DFT results

When NiB4 in R-3m (+1.6% biaxial strain in the (0001) plane) is calculated with DFT-r2SCAN, the strain normal to the (0001) plane is -0.931 %.